{"compound": "BeS", "space_group": "P-3m1", "method": "SevenNet-l3i5+D3(BJ) (machine-learned potential)", "lowest zone-center optical phonon frequency (negative if imaginary) [cm^-1]": 152.0}
{"compound": "MgMoN₂", "space_group": "P6₃/mmc", "method": "hybrid DFT (HSE06)", "lowest zone-center optical phonon frequency (negative if imaginary) [cm^-1]": 124.1}